Simulation summary

## cubic Ti3Ga2O [P4_132], Ga-site Hg (Hg_Ga), on 1 of 8 sublattice sites
DFT (r2SCAN) results
DOS near E_F (about ±0.4 eV): 0.500 states/eV per atom

## tetragonal ZrMoO4 [I4_1/amd], (110) facet, 8.8 Å thick film
HISS results
total magnetic moment per atom: 0.33 μB per atom

## SiO2 [P1], Nb substituting for Si (site 2 of 4), 5% Nb
hybrid DFT (HSE06) results
remark: doubtful: differences from other cells or methods may come from unequal k-meshes, smearings or other settings
maximum local spin moment: 0.469 Bohr magnetons

## monoclinic GaAlNSb [Cc], (010) facet, 3.7 Å thick film
optB88-vdW results
calculated minimum direct band gap: 1.591 eV

## orthorhombic Nb6WMo5 [Immm]
PET-MAD-S 1.6 (machine-learned potential) results
VRH shear modulus G: 59.64 GPa
modulus of elasticity (Hill average): 158.0 GPa
Poisson's ratio from the Hill-averaged bulk and shear moduli: 0.325
polycrystalline longitudinal elastic wave velocity v_l: 4.792 km s⁻¹
transverse elastic wave velocity in the polycrystal: 2.442 km s⁻¹
Debye temperature from elastic wave velocities: 317.5 K

## rhombohedral K3TiCl6 [R-3]
r2SCAN+D3(BJ)-ATM results
remark: doubtful: it includes the strain energy of another functional's geometry
heat of formation: -2.18 eV per atom

## tetragonal ordered W0.5Mo0.5Pt [P4/mmm], Pt-site Au (Au_Pt), on 1 of 16 sublattice sites
hybrid DFT (HSE06) results
DOS near E_F (about ±0.4 eV): 0.528 states/eV per atom

## Sc2O [P-3m1], (11-20) surface, 8.0 Å film
DFT (r2SCAN) results
specific surface energy: 1.27 J/m^2